crystal, space group, system, theory, result
IrPtSi2, P21/m, "(010) surface, 7.1 Å film", PET-MAD-S 1.6 (machine-learned potential), surface energy 1.90 J/m²
In (indium metal), -, "(001) surface slab, ca. 9 Å thick, outermost indium exchanged for aluminum", DFT (PBEsol), mean distance to the nearest neighbour 2.967 Å; height between the outermost atoms 5.381 Å; distance from a replaced site to the nearest atom of the rest of the film 2.967 Å